PET-OMat-S (machine-learned potential) run on NiPdGeSi [Pm] finished: formation energy from the elements = -0.42 eV per atom
DFT-r2SCAN run on ZnS [P3m1], +0.8% uniaxial strain along [1-100] finished: E(ε) − E(0) = 0.354 meV/atom, longitudinal stress in uniaxial tension (+) or compression (−) = 0.851 GPa
DFT-PBE run on LaTaO4 [P-4m2] finished: calculated electronic band gap = 2.12 eV
DFT-PBEsol run on Fe3Co2Pt [P4/mmm], -1.5% biaxial strain in the (001) plane finished: average DOS within approximately ±0.4 eV of the Fermi level = 1.057 states/eV per atom, spin polarization near the Fermi level = -43.50 %, largest atomic spin magnetic moment = 2.684 μ_B, average in-plane normal stress (+ tensile, − compressive) = -1.256 GPa
DFT-r2SCAN run on Si8C7Ge [Pm] finished: average DOS within approximately ±0.4 eV of the Fermi level = 0.076 states/eV per atom
LAK run on CuZnSe2 (copper zinc selenide) [R3m] finished: average DOS within approximately ±0.2 eV of the Fermi level = 0.485 states/eV per atom, mean magnitude of the group velocity on the Fermi surface = 4.423 10⁵ m/s
PET-MAD-S 1.6 (machine-learned potential) run on ordered Sn0.125Ge0.125Si0.75 [Pm], -0.75% uniaxial strain along [010] finished: volume per atom = 22.0 Å³/atom
DFT-PBEsol run on γ-Ca2SiO4 [Pnma], +2% biaxial strain in the (100) plane, other dimensions held finished: average electron effective mass = 0.52 mₑ
SCAN run on Na4MnN2S [P4/mmm] finished: average DOS within approximately ±0.2 eV of the Fermi level = 0.244 states/eV per atom
DFT-PBE run on intermetallic Ru2Co4InAl [R-3m], on the lattice of Fe2Co4InAl finished: magnetic moment = 1.03 μB per atom
DFT-PBE run on ZnGeN2 [P3m1], +0.8% biaxial strain in the (10-10) plane finished: E(ε) − E(0) = 1.289 meV/atom, average in-plane normal stress (+ tensile, − compressive) = 2.224 GPa
DFT (LDA) run on intermetallic Ti3Cu2Al [Pmmn], +0.8% uniaxial strain along [010] finished: volume per atom = 14.1 Å³/atom
SCAN run on ScBi2AlO6 [R3], +3% biaxial strain in the (0001) plane, other dimensions held finished: calculated electronic band gap = 3.22 eV
PBE+D3(BJ) run on ordered GaTe0.5Se0.5 [Cm], +1.5% shear strain between [100] and [010] finished: average DOS within approximately ±0.2 eV of the Fermi level = 0.016 states/eV per atom, E(ε) − E(0) = 0.475 meV/atom, shear stress σs = 0.382 GPa
PET-OMAD-S+D3(BJ) (machine-learned potential) run on Mo2SSe2Te [P2_1/m], -1.2% biaxial strain in the (001) plane finished: E(ε) − E(0) = 3.599 meV/atom, average in-plane normal stress (+ tensile, − compressive) = -2.528 GPa
DFT-PBEsol run on In2CrO6 [P-31m] finished: volume per atom = 11.2 Å³/atom
DFT-PBEsol run on ordered CaCl1.5Br0.5 [P-6m2] finished: volume per atom = 34.3 Å³/atom
DFT (LDA) run on Cd3Cu3P4 [P-42m], at 6 GPa finished: volume per atom = 17.1 Å³/atom
DFT (LDA) run on Ge2BiAsTe5 [P3m1], P3m1 order with 40% unlike pairs (remark: doubtful: it includes the strain energy of another functional's geometry) finished: energy difference ΔE with respect to the P3m1 arrangement having 20% dissimilar-atom pairs = 5.641 meV/atom
DFT (LDA) run on W3MoGeSi7 [Cm], -1.2% biaxial strain in the (001) plane finished: calculated electronic band gap = 0.00 eV
HSEsol run on PbSi3C4 [P3m1] finished: calculated minimum direct band gap = 2.104 eV
vdW-DF-cx run on SnNiBr4 (tin nickel bromide), freestanding sheet, on the lattice of CoNiBr4 finished: calculated electronic band gap = 0.00 eV
DFT-r2SCAN run on ordered Ge0.5Sn0.5O2 [P312] finished: hole effective mass (harmonic mean over directions) = 3.245 mₑ
PET-OMat-S (machine-learned potential) run on LaHf3Bi5 [P-62m], at 4.5 GPa finished: volume per atom = 36.6 Å³/atom